First-principles data

AlInGa2SbAs3 [Pm] | HSE06 hybrid DFT (remark: doubtful: it includes the strain energy of another functional's geometry) | formation energy referenced to the Pm phases of AlInGa2Sb4 and AlInGa2As4 4.018 meV/atom